First-principles data

Task: estimate the SevenNet-l3i5 (machine-learned potential) result for a neutral Sn self-interstitial (Snᵢ) in Zr₂Sn₂S₇Se (Cm) (24-atom cell, μi = μi(pure element)).
Answer: defect formation enthalpy ΔHf -0.4 eV

Task: estimate the rev-vdW-DF2 result for a neutral S vacancy (site 4 of 4) in GeSb2S4 (R3m) (28-atom cell, from the pure elements).
Answer: defect formation enthalpy ΔHf 1.7 eV